RPBE//rev-vdW-DF2 gives the reaction CH3OH* → CH3* + OH* on Rh(111) precovered with 11.9 F per nm² (1.01 nm² cell) an activation barrier relative to the adsorbed reactant of 3.18 eV, a reverse reaction barrier with respect to separately adsorbed products of 1.70 eV, a saddle-point energy with respect to the gaseous reactant of 2.73 eV and a transition-state energy relative to that on the clean surface, both referenced to the gas phase of 0.76 eV.
RPBE//rev-vdW-DF2 gives the reaction Ru(C6H6)(tmm)* → Ru(CH2C(CH)CH2)(C6H6)* + H* on Ru(0001) precovered with 10.1 H per nm² (1.59 nm² cell, tmm: trimethylenemethane) (remark: the search may have missed a lower arrangement of the layer; the reactant is unbound in this method, so this means little) an activation barrier relative to the adsorbed reactant of 0.34 eV.
r2SCAN+rVV10//rev-vdW-DF2 predicts that the CH2CCHC* → CHCCHC* + H* step on a θ-CuAl2(101) slab with mixed Al/Cu termination (remark: the same calculation in rev-vdW-DF2 missed its lab check; the surface itself rearranges) has an activation barrier relative to the adsorbed reactant of 1.56 eV.
optB88-vdW//rev-vdW-DF2 predicts that the reaction Mo(CH2CHCH2)Cp(CO)2* → Mo(CH2CHCH2)(CO)2* + (Cp)* on Mo(110) precovered with 4.6 O per nm² (1.75 nm² cell) (remark: the same calculation in rev-vdW-DF2 missed its lab check on clean surfaces' barriers; the barrier may be too high, as the path starts above the reactants' lowest state; DFT didn't follow the whole path) has an activation barrier relative to the adsorbed reactant of 2.23 eV.
optB88-vdW//rev-vdW-DF2 predicts that CH3C(CH)CH3* → CH3C(C)CH3* + H* over the clean Al-terminated D023-ZrAl3(110) surface (remark: the same calculation in rev-vdW-DF2 missed its lab check) has an activation barrier relative to the adsorbed reactant of 0.90 eV.
r2SCAN+rVV10//rev-vdW-DF2 gives the reaction Ir(C2H4)2(Cp)* → Ir(C2H4)(Cp)* + C2H4* on Ir(111) precovered with 5.6 CO per nm² (1.61 nm² cell) (remark: the same calculation in rev-vdW-DF2 missed its lab check on clean surfaces' barriers; DFT didn't follow the whole path) an activation barrier relative to the adsorbed reactant of 1.23 eV and a saddle-point energy with respect to the gaseous reactant of -0.01 eV.
rev-vdW-DF2 predicts that the reaction Si3H8* → SiH3SiH2* + SiH3* on Ru/Si-terminated CsCl-type RuSi(110) precovered with 7.2 Cl per nm² (0.97 nm² cell) (remark: this method missed its lab check on clean surfaces' barriers; the surface itself rearranges; the layer rearranges into a higher form than its reference, and a lower one may exist; it may split as it lands; only an estimate, as no saddle converged) has an activation barrier relative to the adsorbed reactant of 0.70 eV.
rev-vdW-DF2 gives the reaction Cu(CF2C(O)CHC(CF3)O)(cod)* → Cu(CF2C(O)CHC(CF3)O)* + cod* on Al/Cu-terminated η2-CuAl(001) (axes b < c < a) (cod: 1,5-cyclooctadiene) (remark: this method missed its lab check; only an estimate, as no saddle converged) an activation barrier relative to the adsorbed reactant of 0.91 eV.
RPBE//rev-vdW-DF2 predicts that the reaction acac* → CH3C(CH)O* + CH3CO* on Co/Si-terminated CoSi2(110) (acac: acetylacetonate) has an activation barrier relative to the adsorbed reactant of 0.52 eV.
RPBE//rev-vdW-DF2 predicts that the reaction AlCpCl* → Al(Cp)* + Cl* on Al/Ru-terminated RuAl(110) (remark: an adsorbate's ring lies on the surface, and has nearly left its metal; the top lies below the separated reactants or products) has an activation barrier relative to the adsorbed reactant of 0.66 eV.
r2SCAN+rVV10//rev-vdW-DF2 gives SiH2OH* → SiH2* + OH* on the Mo/Si-terminated tetragonal MoSi2(110) surface (remark: the same calculation in rev-vdW-DF2 missed its lab check) an activation barrier relative to the adsorbed reactant of 0.76 eV.
optB88-vdW//rev-vdW-DF2 predicts that SiH2I2* dissociation into SiHI2* and H* on Si-terminated NbSi2(10-12) with 16.3 preadsorbed F atoms per nm² (1.53 nm² cell) (remark: the same calculation in rev-vdW-DF2 missed its lab check on clean surfaces' barriers; the surface itself rearranges; it may split as it lands; the layer has a lower arrangement that the search missed; the layer rearranges into a higher form than its reference, and a lower one may exist; may include a further rebuilding of the surface; only an estimate, as no saddle converged) has an activation barrier relative to the adsorbed reactant of 2.17 eV.